{"formula": "YRhC2", "sg": "Amm2", "xc": "r²SCAN", "maximum distance from Rh to its first-shell neighbors [angstrom]": 2.131}
{"formula": "RhO2F6", "sg": "P-1", "xc": "rVV10", "maximum distance from Rh to its first-shell neighbors [angstrom]": 1.888}
{"formula": "TiRh2", "sg": "Cmmm", "case": "-0.5% biaxial strain parallel to (001)", "xc": "r²SCAN", "maximum distance from Rh to its first-shell neighbors [angstrom]": 2.843, "(001) out-of-plane strain [%]": 0.514}
{"formula": "NbRh", "sg": "P2/m", "case": "12 GPa", "xc": "r²SCAN", "maximum distance from Rh to its first-shell neighbors [angstrom]": 2.857, "(V − V0)/V0 [%]": -4.625}
{"formula": "VFeRhPt", "sg": "Pmmm", "xc": "r²SCAN", "remark": "doubtful", "maximum distance from Rh to its first-shell neighbors [angstrom]": 2.721}
{"formula": "WRh", "sg": "Pmma", "xc": "r²SCAN", "maximum distance from Rh to its first-shell neighbors [angstrom]": 2.779}
{"formula": "RhTeS2", "sg": "C2/m", "case": "+2.4% biaxial strain parallel to (001)", "xc": "r²SCAN", "maximum distance from Rh to its first-shell neighbors [angstrom]": 2.400, "(001) out-of-plane strain [%]": -1.116}